Computed values

## Pb₄Se₂STe in Cmmm, No. 65
MACE-MPA-0 (machine-learned potential) results
remark: doubtful: the cell and its end members may not have kept one structure
energy of mixing from Pb4Se3Te and Pb4S3Te in the Cmmm structure: -8.484 meV/atom